Calculated properties

| crystal | symmetry | functional | mean Bader basin volume V_Bader of Hg [Å³] | mean Bader basin volume V_Bader of Zr [Å³] | mean Bader basin volume V_Bader of S [Å³] | mean Bader basin volume V_Bader of Cl [Å³] |
|---|---|---|---|---|---|---|
| Hg3ZrS2Cl6 | P2_1/c | r2SCAN+rVV10 | 23.1 | 11.6 | 24.8 | 29.6 |